compound, space group, system, functional, result
La2AsSe, P4/mmm, -, DFT (PBEsol), lowest optical-branch frequency at the BZ center (negative for an imaginary mode) 75.77 cm^-1; phonon-induced electrical resistivity parallel to the basal plane at 300 K 19.69 μΩ·cm; phonon-limited resistivity along the c axis at 300 K 19.09 μΩ·cm; electron-phonon coupling strength λ 0.236; mean free path of electrons at 300 K 10.54 nm
cubic V6NiPt, "Pm-3, #200", keeping the Ta6NiPt lattice, DFT (PBEsol), lowest optical-branch frequency at the BZ center (negative for an imaginary mode) 63.71 cm^-1
rhombohedral MgScSe2, "R-3m, #166", -, hybrid DFT (HSE06), lowest optical-branch frequency at the BZ center (negative for an imaginary mode) 131.8 cm^-1
rhombohedral ZnAl2GeO6, "R3, #146", -, DFT (r2SCAN), lowest optical-branch frequency at the BZ center (negative for an imaginary mode) 138.2 cm^-1; mean high-frequency relative permittivity 3.550; static refractive index n(0) averaged over directions 1.884; double refraction (ne − no) -0.028